DFT results

Task: estimate the r²SCAN result for ScKRb2Cl6 in Fm-3m.
Answer: optical permittivity ε_opt 2.56

Q: What does PBEsol give for Au3Rb3P2 in R-3m?
A: The volume is 28 Å^3/atom.

Task: estimate the HSE06 result for AlNaSe2 in I-42d.
Answer: calculated smallest direct gap 3.69 eV, ρ_calc 3.25 g/cm³ and energy relative to the most stable decomposition products -60 meV atom⁻¹

Task: estimate the r²SCAN result for spinel tritin tetranitride.
Answer: volume 13 Å^3/atom

Task: estimate the r²SCAN result for ScNaAs2O7 in C2 (no spin).
Answer: volume 13 Å^3/atom

Q: What does HSE06 give for ScKTe2 in R-3m?
A: The calculated E_gap is 1.6 eV.

Q: What does r2SCAN+rVV10 give for Sn2Sb2Te3Se2 in P-3m1?
A: The enthalpy of formation is -0.2 eV atom⁻¹.

Task: estimate the PBEsol, quasi-harmonic to first order result for AlOs3Sc2 in P63/mmc.
Answer: average linear thermal expansion coefficient at 300 K (PBEsol) 8.1 10⁻⁶/K, average αL (PBEsol, 300–1000 K) 8.7 10⁻⁶/K, Grüneisen γ (PBEsol, 300 K) 2.01 and PBEsol thermal pressure coefficient at 300 K 4.91 MPa/K

Task: estimate the r²SCAN result for YLiSi in P-6m2.
Answer: magnetization M 0.2 μB/atom

Q: What does r2SCAN+rVV10 give for AgTlTeO3 in Iba2?
A: The ρ_calc is 7.78 g/cm³, the energy relative to the most stable decomposition products is 44 meV atom⁻¹ and the crystal binding energy relative to isolated atoms is 3.61 eV atom⁻¹.

Task: estimate the r²SCAN result for In3NaO2F6 in P-3m1.
Answer: shear modulus 28 GPa and tensile modulus 70 GPa

Task: estimate the r²SCAN result for YCl in P63/mmc.
Answer: calculated E_gap 0.0 eV